According to r2SCAN meta-GGA, Mg4HgCd3Zn4As8 (I41) has a formation energy of -0.36 eV/atom.
According to r2SCAN meta-GGA, rhombohedral Mo<sub>4</sub>Ti<sub>3</sub>C<sub>7</sub> (R-3m) has a formation energy of -0.56 eV/atom.
According to HSE06 hybrid DFT, Bi7Mg5SiB15O40 (P1) has a formation energy of -2.24 eV/atom.
At the DFT (PBEsol) level, tetragonal Al<sub>2</sub>BaGe<sub>2</sub> (I4/mmm) shows a formation energy of -0.44 eV/atom.
According to r2SCAN meta-GGA, Cd3Ga2As2Se2S (Cm) has a formation energy of -0.62 eV/atom.
According to r2SCAN meta-GGA, orthorhombic BeLi<sub>16</sub>Cl<sub>18</sub> (C222) has a formation energy of -2.03 eV/atom.
According to r2SCAN+rVV10, rhombohedral Bi<sub>3</sub>PbSb<sub>6</sub> (R3m) has a formation energy of 0.01 eV/atom.
At the r2SCAN+rVV10 level, tetragonal Bi<sub>3</sub>Ga<sub>8</sub>Sb<sub>5</sub> (P-4) shows a formation energy of -0.12 eV/atom.
At the r2SCAN meta-GGA level, monoclinic SrCs<sub>2</sub>SiS<sub>4</sub> (P2<sub>1</sub>/c) shows a formation energy of -1.62 eV/atom.
According to r2SCAN meta-GGA, monoclinic Nb<sub>3</sub>Al<sub>5</sub>Ga<sub>6</sub>MgO<sub>24</sub> (Cm) has a formation energy of -2.69 eV/atom.
When SnO2 (P42/mnm) is measured, the formation enthalpy is -577.6 kJ/mol (298 K). At the r2SCAN meta-GGA level, SnO2 (C2/m) shows a formation energy of -1.84 eV/atom.
According to r2SCAN meta-GGA, Ag6TeO12 (R-3) has a formation energy of -0.14 eV/atom.
At the HSE06 hybrid DFT level, MgGe(BO3)2 (R-3) shows a formation energy of -2.36 eV/atom.
According to r2SCAN meta-GGA, cubic ordered Hf<sub>0.25</sub>Ti<sub>0.75</sub>N (Pm-3m) has a formation energy of -1.90 eV/atom.
At the HSE06 hybrid DFT level, rhombohedral NbTiBaNaO<sub>6</sub> (R3m) shows a formation energy of -2.89 eV/atom.
At the r2SCAN+rVV10 level, monoclinic SnHfCa<sub>2</sub>N<sub>4</sub> (C2/m) shows a formation energy of -1.25 eV/atom.